Relaxed structures from a DFT study of the aqueous oxidation of the In-N bond of InCl2(H2O)-NH2 (a cluster model of InN) by H2O2; 3 further explicit waters, multistep oxidation

They can include metastable forms and fragments. Learned potentials proposed many of the starting structures.

The reactants' complex (2 Cl, 12 H, 1 In, 1 N and 6 O atoms, singlet), relaxed in B3LYP-D4 in a continuum of water:
22
pbc="F F F"
O 0.836 0.799 1.802
In 0.313 0.889 -0.463
Cl -0.071 3.342 -0.387
Cl 0.116 0.476 -2.951
N 2.548 1.104 -0.662
O -1.159 -2.281 -1.861
O -2.417 -1.821 -1.326
O 0.791 -1.372 -0.193
O -1.458 -0.297 2.617
O -1.666 0.265 0.026
H 0.056 0.4 2.28
H 0.989 1.667 2.209
H 2.966 1.512 0.18
H 2.802 1.705 -1.452
H 2.994 0.195 -0.814
H -1.673 -0.162 1.649
H -0.931 -1.6 -2.534
H -2.297 0.982 -0.139
H 0.714 -1.654 0.733
H -1.415 -1.256 2.744
H -2.145 -1.009 -0.769
H 0.107 -1.885 -0.691

A reactant or product on its own (2 Cl, 4 H, 1 In, 1 N and 2 O atoms, singlet), relaxed in B3LYP-D4 in a continuum of water:
10
pbc="F F F"
N 0.205 -0.316 -1.57
O -1.031 0.169 -1.031
In -0.814 0.51 1.017
O 1.287 -0.074 0.739
Cl -0.914 2.79 1.7
Cl -1.875 -0.969 2.554
H 0.461 0.317 -2.335
H 0.005 -1.228 -1.994
H 1.537 -0.896 1.194
H 1.138 -0.304 -0.273
